{"formula": "tetragonal PdCrO4(110) slab", "sg": "I41md", "case": "8.9 Å film", "xc": "MGGAC", "D(E) averaged from about 0.2 eV below to about 0.2 eV above EF [states/eV per atom]": 0.207, "electron spin polarization in an energy window around EF [%]": 99.75, "maximum local spin moment [μB]": 2.194}
{"formula": "PtGaGe", "sg": "F-43m", "case": "(110) surface, 6.3 Å film", "xc": "HSE06 hybrid DFT", "remark": "doubtful", "D(E) averaged from about 0.2 eV below to about 0.2 eV above EF [states/eV per atom]": 0.285}
{"formula": "monoclinic Cs2TaBr2I4(110) slab", "sg": "C2/m", "case": "12.9 Å film", "xc": "r2SCAN meta-GGA", "D(E) averaged from about 0.2 eV below to about 0.2 eV above EF [states/eV per atom]": 0.976}
{"formula": "hexagonal YbZnPb(10-10) slab", "sg": "P63mc", "case": "4.1 Å film", "xc": "r2SCAN meta-GGA", "remark": "doubtful", "D(E) averaged from about 0.2 eV below to about 0.2 eV above EF [states/eV per atom]": 1.580}